Task: estimate the r2SCAN+rVV10 result for a substrate-free HfO2 film 5 cation layers thick, cut parallel to the (101) plane of the tetragonal P42/nmc crystal (indexing cell 3.6 Å × 3.6 Å × 5.2 Å, H2O uptake of 1 per 45 Å² per side) (remark: this method missed its lab check; the bare film is only metastable).
Answer: reaction energy per H2O taken up by the bare film (negative if exothermic) -1.881 eV

Q: What does r2SCAN+rVV10 give for the band of the antisymmetric deformation of CH3 bonded to C (2 modes per cell) at the reacting site after the step O-H* + Hf(MeCp)2Me(OMe) → O-Hf(MeCp)Me(OMe)* + MeCpH on α-cristobalite SiO2(101) with a single-silanol density of 4.9 nm⁻² (slab model with a cell area of 1.6 nm²) (remark: not checked against measurements; the product may have lower forms)?
A: The infrared intensity per cell for polarization perpendicular to the surface is 7.3 km/mol.